First-principles data

At the binary-encounter-Bethe (BEB) theory on G0W0 levels//ωB97X-D3(BJ) level, gaseous V(SH)2 (name: bis(sulfanyl)vanadium) (remark: not checked against measurements) shows an electron collisional ionisation rate coefficient in a Maxwellian plasma with kT_e = 2 eV of 6.3e-16 m³/s, an electron collisional ionisation rate coefficient in a Maxwellian plasma with kT_e = 3 eV of 4.5e-15 m³/s, an electron collisional ionisation rate coefficient in a Maxwellian plasma with kT_e = 5 eV of 2.5e-14 m³/s and an electron collisional ionisation rate coefficient in a Maxwellian plasma with kT_e = 10 eV of 1.1e-13 m³/s.
According to binary-encounter-Bethe (BEB) theory on G0W0 levels//ωB97X-D3(BJ), gaseous SnBr4 (name: tin tetrabromide) (remark: not checked against measurements) has an electron collisional ionisation rate coefficient in a Maxwellian plasma with kT_e = 2 eV of 5.4e-16 m³/s, an electron collisional ionisation rate coefficient in a Maxwellian plasma with kT_e = 3 eV of 4.9e-15 m³/s, an electron collisional ionisation rate coefficient in a Maxwellian plasma with kT_e = 5 eV of 3.3e-14 m³/s and an electron collisional ionisation rate coefficient in a Maxwellian plasma with kT_e = 10 eV of 1.6e-13 m³/s.